[PBEsol+DMFT at 600 K, paramagnetic] Sm2MgCoO6 in P21/c, double counting: following, kelvin: 600 (remark: 4f moments left out): max. long-lived local moment m_z (DMFT, PM phase) = 1.0 μ_B, largest DMFT instantaneous on-site magnetic moment (z component) = 1.54 μ_B
[r2SCAN+rVV10] Rb5(AsO4)(ClO4)2 in R3m: formation enthalpy = -1.19 eV atom⁻¹